First-principles data

Bi4O5I2 (P2_1)
functional: r2SCAN meta-GGA
6s orbital population per Bi atom (occupied states): 1.8
centre of gravity of the occupied Bi 6s states with respect to the top of the valence band: -8.56 eV
6p orbital population per Bi atom (occupied states): 1.5
centre of gravity of the occupied Bi 6p states with respect to the top of the valence band: -3.56 eV
2p orbital population per O atom (occupied states): 5.0
centre of gravity of the occupied O 2p states with respect to the top of the valence band: -2.78 eV

Mg4P2O (I4/mmm)
functional: r2SCAN meta-GGA
elastic tensor component C11: 186 GPa
elastic tensor component C12: 28.1 GPa
elastic tensor component C13: 55.2 GPa
elastic tensor component C33: 168 GPa
elastic tensor component C44: 60.9 GPa
elastic tensor component C66: 57.3 GPa

titanium indium carbide Ti2InC (R3m)
functional: r2SCAN meta-GGA
ħω_p: 3.49 eV
square root of the mean-square Fermi velocity: 4.96 ×10⁵ m/s
resistivity–mean free path product (ρλ): 20.7 ×10⁻¹⁶ Ω m²
minimum unscreened plasma frequency: 1.45 eV
maximum plasma energy ħω_p: 4.15 eV
figure of merit ρλ along the optimal transport axis: 14.7 ×10⁻¹⁶ Ω m²

V2CrCoIr2Al2 (P-4m2)
functional: r2SCAN meta-GGA
V local moment: 0.78 μ_B
Cr local moment: -1.84 μ_B
Co local moment: 1.51 μ_B

Fe4O5 (Cmcm)
functional: r2SCAN+U
3d orbital population per Fe atom (occupied states): 5.9
centre of gravity of the occupied Fe 3d states with respect to the top of the valence band: -5.18 eV
2p orbital population per O atom (occupied states): 5.2
centre of gravity of the occupied O 2p states with respect to the top of the valence band: -4.20 eV

TlIF6 (R-3m)
functional: r2SCAN meta-GGA
energy spacing of the two uppermost valence bands: 1.93 eV

Y5Tl3 (P63/mcm)
functional: r2SCAN meta-GGA
heat of formation: -0.5 eV/atom

silver indium fluoride Ag3InF8 (P1)
functional: r2SCAN meta-GGA
shortest In–F bond length: 2.03 angstrom
shortest Ag–F bond length: 2.11 angstrom